Ge4Si [I-4m2], Al substituting for Ge (site 2 of 5), 12.5% Al by LDA -> calculated gap between the highest occupied and lowest unoccupied levels 0.000 eV
monoclinic Hg2Cd3Se2Te3 [Cm], Ag replacing Hg (next to 4 Te), 1 in 6 by r²SCAN -> calculated gap between the highest occupied and lowest unoccupied levels 0.000 eV
rhombohedral In2ZnS4, Sn replacing In (6-fold site), 25% Sn by LDA -> calculated gap between the highest occupied and lowest unoccupied levels 0.000 eV
hexagonal BaAgBi intermetallic [P63/mmc], Sr replacing Ba, 1 in 8 by PBE+D3(BJ) -> calculated gap between the highest occupied and lowest unoccupied levels 0.000 eV
trigonal Cd3S2Se [P3m1], neutral Cd on the Se site, 24-atom cell by PBE (remark: doubtful) -> calculated gap between the highest occupied and lowest unoccupied levels 0.084 eV
trigonal Mg3Sb2 (magnesium antimonide) [P-3m1], neutral interstitial Cu, 30-atom cell by PBEsol -> calculated gap between the highest occupied and lowest unoccupied levels 0.000 eV, calculated largest eigenvalue gap in the neighborhood of the Fermi level 0.220 eV; vs experimental value: undoped Mg3Sb2 (P-3m1): band gap = 0.82 eV (0 K)
trigonal Mo4SSe7 [P3m1], neutral Mo vacancy (site 4 of 4), 36-atom cell by PBE+D3(BJ) (remark: doubtful: the moment doesn't fit the electron count, so bands are partly filled on this k-mesh) -> calculated gap between the highest occupied and lowest unoccupied levels 0.000 eV
trigonal GaAl2N3 (gallium aluminum nitride) [P3m1], neutral N vacancy (site 4 of 6), 48-atom cell by PBE -> calculated gap between the highest occupied and lowest unoccupied levels 0.000 eV